Computed values

PET-OMat-S (machine-learned potential) gives tetragonal AuCu3Al2 intermetallic (space group I41/amd, no. 141) (remark: without LO-TO splitting) a highest optical phonon frequency at Γ of 308 cm⁻¹.

DFT (r2SCAN) gives neutral N_i in rhombohedral Ti4SnTe8 (titanium tin telluride) (space group R-3m, no. 166) (supercell size: 26 atoms) a max. displacement of host atoms of 1.826 Å.

DFT (r2SCAN) gives the (11-20) surface plane of rhombohedral Rb2K2BeAs2 (rubidium potassium beryllium arsenide) (space group R-3m, no. 166) (8.5 Å thick) a CBM depth below vacuum of 2.17 eV.

r²SCAN+rVV10 gives monoclinic Ag3ScAl2O6 (silver scandium aluminum oxide) (space group C2/m, no. 12) a median optical excitation energy of 5.465 eV.

DFT (r2SCAN) predicts that the (100) surface of LaSe2 (space group Immm) (6.4 Å film) has a specific surface energy of 0.83 J/m^2.

DFT (r2SCAN) gives the (0 1 0) surface plane of orthorhombic TiCo3Al2 intermetallic (space group Cmmm, no. 65) (6.1 Å thick) a net spin moment of 0.28 Bohr magnetons per atom.

optB88-vdW gives S substituting for N (next to 2 Cr) in U2CrN3 (space group Immm) (16.7% S) a DOS within ~0.4 eV of E_F of 1.408 states/eV per atom, a degree of spin polarisation around E_F of 33.61 %, a net spin magnetic moment per cell of 4.349 Bohr magnetons and a maximum local spin moment of 1.264 Bohr magnetons.

DFT (r2SCAN) predicts that Sr4Ag4Te3SBr4 (space group I4mm) has a formation energy of -1.42 eV atom⁻¹.

PET-MAD-S 1.6 (machine-learned potential) predicts that neutral Ru_i in tetragonal SrCaRu2Ge2 (strontium calcium ruthenium germanide) (space group P4mm, no. 99) (24-atom supercell, referenced to the pure elements) has a ΔE_f of 2.87 eV.

DFT (r2SCAN) predicts that tetragonal Ga2S2Te (space group I41md, no. 109) has a polycrystalline shear modulus in the Voigt-Reuss-Hill approximation of 22.69 GPa, an E_VRH of 54.48 GPa, an elastic stiffness coefficient c11 of 67.07 GPa, an elastic stiffness coefficient c12 of 13.11 GPa, an elastic stiffness coefficient c13 of 14.39 GPa and an elastic stiffness coefficient c33 of 55.62 GPa.

DFT (PBEsol) predicts that monoclinic FeAuSb4 (iron gold antimonide) (space group P21/c, no. 14) has a min. optical phonon freq. at Γ (imag. as negative) of 60.80 cm⁻¹.

DFT (PBEsol) gives the (1 1 0) surface plane of tetragonal VAu8 intermetallic (space group I4/mmm, no. 139) (12.3 Å thick) (remark: not the ground state) a DOS within ~0.2 eV of E_F of 0.706 states/eV per atom, a degree of spin polarisation around E_F of 46.42 % and a maximum local spin moment of 2.263 Bohr magnetons.

hybrid DFT (HSE06) predicts that the (001) surface of MnAu2Sn6 (space group Immm) (21.4 Å film) has a DOS within ~0.2 eV of E_F of 0.366 states/eV per atom, a degree of spin polarisation around E_F of -0.44 % and a maximum local spin moment of 3.956 Bohr magnetons.

DFT (PBEsol) gives the (110) surface of Mn2As (space group F-43m) (3.9 Å film) (remark: doubtful) a specific surface energy of 1.80 J/m^2.

PET-MAD-S 1.6 (machine-learned potential) gives Te_Sb in rhombohedral In5NAs3Sb (space group R3m, no. 160) (site fraction 1/4) a ΔE_sub of -0.65 eV.

DFT (r2SCAN) gives W_Si in cubic Si (space group Ia-3, no. 206) (site fraction 1/64) a ΔE_sub of 2.65 eV.